First-principles data

G0W0@ωB97X-D3(BJ)//ωB97X-D3(BJ) predicts that gaseous RhFCl2 (name: dichlorofluororhodium) (remark: not checked against measurements) has a binding energy of occupied level 7 (counted from the highest, with levels of like energy grouped) of 11.7 eV, a binding energy of occupied level 8 (counted from the highest, with levels of like energy grouped) of 12.2 eV, a binding energy of occupied level 9 (counted from the highest, with levels of like energy grouped) of 12.7 eV, a binding energy of occupied level 10 (counted from the highest, with levels of like energy grouped) of 13.1 eV, a binding energy of occupied level 11 (counted from the highest, with levels of like energy grouped) of 13.2 eV and a binding energy of occupied level 12 (counted from the highest, with levels of like energy grouped) of 13.7 eV. G0W0@ωB97X-D3(BJ)//ωB97X-D3(BJ) gives gaseous cyclopentanone a binding energy of occupied level 7 (counted from the highest, with levels of like energy grouped) of 14.3 eV, a binding energy of occupied level 8 (counted from the highest, with levels of like energy grouped) of 14.8 eV, a binding energy of occupied level 9 (counted from the highest, with levels of like energy grouped) of 15.1 eV, a binding energy of occupied level 10 (counted from the highest, with levels of like energy grouped) of 16.3 eV, a binding energy of occupied level 11 (counted from the highest, with levels of like energy grouped) of 16.9 eV and a binding energy of occupied level 12 (counted from the highest, with levels of like energy grouped) of 18.0 eV. G0W0@ωB97X-D3(BJ)//ωB97X-D3(BJ) predicts that gaseous AsO(OH)2 (name: dihydroxooxoarsenic) (remark: not checked against measurements) has a binding energy of occupied level 7 (counted from the highest, with levels of like energy grouped) of 13.2 eV, a binding energy of occupied level 8 (counted from the highest, with levels of like energy grouped) of 13.6 eV, a binding energy of occupied level 9 (counted from the highest, with levels of like energy grouped) of 13.9 eV, a binding energy of occupied level 10 (counted from the highest, with levels of like energy grouped) of 14.4 eV, a binding energy of occupied level 11 (counted from the highest, with levels of like energy grouped) of 14.6 eV and a binding energy of occupied level 12 (counted from the highest, with levels of like energy grouped) of 14.9 eV. G0W0@ωB97X-D3(BJ)//ωB97X-D3(BJ) predicts that gaseous SnOCl (name: chlorooxotin) (remark: not checked against measurements) has a binding energy of occupied level 7 (counted from the highest, with levels of like energy grouped) of 12.1 eV, a binding energy of occupied level 8 (counted from the highest, with levels of like energy grouped) of 12.5 eV, a binding energy of occupied level 9 (counted from the highest, with levels of like energy grouped) of 12.6 eV, a binding energy of occupied level 10 (counted from the highest, with levels of like energy grouped) of 13.0 eV, a binding energy of occupied level 11 (counted from the highest, with levels of like energy grouped) of 14.2 eV and a binding energy of occupied level 12 (counted from the highest, with levels of like energy grouped) of 15.9 eV. G0W0@ωB97X-D3(BJ)//ωB97X-D3(BJ) predicts that gaseous Ge(SiH3)2 (name: bis(silyl)germanium) has a binding energy of occupied level 7 (counted from the highest, with levels of like energy grouped) of 18.7 eV. G0W0@ωB97X-D3(BJ)//ωB97X-D3(BJ) gives gaseous VEtCl3 (name: trichloro(ethyl)vanadium) (remark: not checked against measurements) a binding energy of occupied level 7 (counted from the highest, with levels of like energy grouped) of 12.7 eV, a binding energy of occupied level 8 (counted from the highest, with levels of like energy grouped) of 13.0 eV, a binding energy of occupied level 9 (counted from the highest, with levels of like energy grouped) of 13.2 eV, a binding energy of occupied level 10 (counted from the highest, with levels of like energy grouped) of 13.3 eV, a binding energy of occupied level 11 (counted from the highest, with levels of like energy grouped) of 13.3 eV and a binding energy of occupied level 12 (counted from the highest, with levels of like energy grouped) of 13.6 eV. G0W0@ωB97X-D3(BJ)//ωB97X-D3(BJ) gives gaseous ZrMeF (name: fluoro(methyl)zirconium) (remark: not checked against measurements; a ground state's spin is unsure) a binding energy of occupied level 7 (counted from the highest, with levels of like energy grouped) of 14.8 eV, a binding energy of occupied level 8 (counted from the highest, with levels of like energy grouped) of 21.5 eV, a binding energy of occupied level 9 (counted from the highest, with levels of like energy grouped) of 33.9 eV, a binding energy of occupied level 10 (counted from the highest, with levels of like energy grouped) of 36.1 eV, a binding energy of occupied level 11 (counted from the highest, with levels of like energy grouped) of 37.3 eV and a binding energy of occupied level 12 (counted from the highest, with levels of like energy grouped) of 38.2 eV. G0W0@ωB97X-D3(BJ)//ωB97X-D3(BJ) gives gaseous Cu(OAc)2 (name: bis(acetato)copper) (remark: not checked against measurements) a binding energy of occupied level 7 (counted from the highest, with levels of like energy grouped) of 11.9 eV, a binding energy of occupied level 8 (counted from the highest, with levels of like energy grouped) of 11.9 eV, a binding energy of occupied level 9 (counted from the highest, with levels of like energy grouped) of 12.3 eV, a binding energy of occupied level 10 (counted from the highest, with levels of like energy grouped) of 12.4 eV, a binding energy of occupied level 11 (counted from the highest, with levels of like energy grouped) of 12.9 eV and a binding energy of occupied level 12 (counted from the highest, with levels of like energy grouped) of 13.1 eV.